Calculated properties

1. m-ZrO₂ (space group P21/c) with substitutional Al at 12.5% and Ti at 6.25% of cation sites plus charge-compensating vacancies at 3.12% of O sites, zero external stress, random alloy modelled by one Zr₂₆Al₄Ti₂O₆₂ SQS: DFT-HSE06 (remark: not checked against measurements) shortest edge length of the pseudo-cubic unit cell 5.109 Å, intermediate pseudocubic lattice constant 5.127 Å, maximum pseudocubic lattice parameter 5.307 Å
2. SiCl4 adsorbed on amorphous Al2O3 with 7.2 F per nm², coverage 0.90 per nm², intact: r2SCAN+rVV10 (remark: one small patch, and a learned potential made the glass; the surface is metastable, as it has a lower form) net atoms-in-molecules (Bader) charge on the adsorbate 0.03 e, adsorbate-induced shift of the vacuum level -0.57 eV
3. cyclo[CCCH₂CH₂CHCHCH₂CH₂]* + O* → cyclo[CCCH₂CH₂CHCHCH₂CH]* + OH* on Ru(0001): harmonic transition-state theory on r2SCAN+rVV10//rev-vdW-DF2 (remark: the same calculation in rev-vdW-DF2 missed its lab check on barriers) log10 k_fwd (s⁻¹ per site, unit coverages) at 200 °C -2.4, log10 k_fwd (s⁻¹ per site, unit coverages) at 300 °C 0.3, log10 k_fwd (s⁻¹ per site, unit coverages) at 400 °C 2.2, log10 of the reverse rate constant in s⁻¹ at 300 °C, per site at unit coverages 3.5
4. OH⁻-induced splitting of Ga(OH)₂(H₂O)-AsH₂ (GaAs model cluster) at its Ga–As bond under aqueous conditions, no further explicit waters, etchant at 1 mol/L, hydrolysis: ωB97M-V/C-PCM//B3LYP-D4 (remark: this method missed its lab check; includes the metal's uptake of water; the metal may hold too few waters; with so few waters the separated reactants lie too high, so the etchant seems too reactive) free energy of the pre-reaction complex with respect to the isolated reactants at 25 °C -129.0 kJ mol⁻¹, free energy of TS1 (forming Ga-O, breaking Ga-As) relative to isolated reactants at 25 °C -39.8 kJ mol⁻¹, Gibbs energy of the intermediate relative to the separated reactants (with the bond broken and no new group other than water on the metal, 25 °C) -58.9 kJ/mol, Gibbs free energy of the product complex relative to the separated reactants at 25 °C -116.1 kJ mol⁻¹